First-principles data

LiCdSeI [R3m, rhombohedral] was studied in PET-OMat-S (machine-learned potential) (remark: without LO-TO splitting), where its highest-frequency Γ mode without LO–TO splitting equals 342 cm^-1.

Within PET-MAD-S 1.6 (machine-learned potential), ordered ScMg₀.₅Zn₀.₅ [P4/mmm, tetragonal] (remark: without LO-TO splitting) is found to have a highest-frequency Γ mode without LO–TO splitting of 264 cm^-1.

Within HSE06, Sm₂ZnGa [P4/mmm, tetragonal] (remark: without LO-TO splitting) is found to have a highest-frequency Γ mode without LO–TO splitting of 142 cm^-1.

Within PBEsol, LuCuO₂ [R3̄m, rhombohedral] ((101̄0)-plane biaxial strain: +2%) (remark: without LO-TO splitting) is found to have a highest-frequency Γ mode without LO–TO splitting of 651 cm^-1.

InGa₂Sb₃ [Cmc2₁, orthorhombic] was studied in PET-MAD-S 1.6 (machine-learned potential) (remark: without LO-TO splitting), where its highest-frequency Γ mode without LO–TO splitting equals 214 cm^-1.

Within PBEsol, MgZr₂C [R3̄m, rhombohedral] (remark: without LO-TO splitting) is found to have a highest-frequency Γ mode without LO–TO splitting of 580 cm^-1.

Within PBEsol, GaAl₅P₆ [P4̄m2, tetragonal] (remark: without LO-TO splitting) is found to have a highest-frequency Γ mode without LO–TO splitting of 478 cm^-1.

MgBeZn₂S₄ [P3m1, trigonal] was studied in PBEsol (remark: without LO-TO splitting), where its highest-frequency Γ mode without LO–TO splitting equals 583 cm^-1.